Q: What does LDA on r²SCAN+rVV10 geometries give for a free-standing (010) film of 6 cation layers cut from polar orthorhombic (Pca21) ZrO2 (polar axis c, at +3% biaxial strain, bare) (remark: not checked against measurements; it may have no barrier to the lower form; only metastable)?
A: The E_surf (mean of both faces, relative to the equally strained crystal) is 1.8 J/m2, the energy with respect to strain-free monoclinic bulk (P21/c) is 672.0 meV per cation and the magnitude of the vacuum-level step across the film is 0.00 eV.

Q: What does HSE06 on r²SCAN+rVV10 geometries give for an M-phase (P21/c) HfO₂ (011) film with 8 layers of metal ions and vacuum on both sides (at +1.5% biaxial strain, bare) (remark: not checked against measurements)?
A: The E_surf (mean of both faces, relative to the equally strained crystal) is 1.5 J/m2, the energy with respect to strain-free monoclinic bulk (P21/c) is 470.8 meV per cation, the bulk energy difference ΔE (equally strained parent crystal minus unstrained monoclinic P21/c) is 9.4 meV per cation and the magnitude of the vacuum-level step across the film is 0.00 eV.

Task: estimate the PBEsol on r²SCAN+rVV10 geometries result for a freestanding (100)-oriented Hf₀.₅Zr₀.₅O₂ thin film 6 cation layers thick, cut from the ferroelectric orthorhombic Pca2_1 phase (polar axis c, Hf and Zr in alternate planes, with 1 HCl taken up on each face per 26 Å² cell) (remark: not checked against measurements).
Answer: E_surf (mean of both faces, relative to the crystal and free HCl at 0 K) 0.5 J/m2, energy with respect to the bulk monoclinic (P21/c) phase and isolated HCl at 0 K 197.4 meV per cation, E(parent bulk) − E(monoclinic P21/c bulk) 55.2 meV per cation and [E(slab + n HCl) − E(bare slab) − n E(HCl)]/n -1.604 eV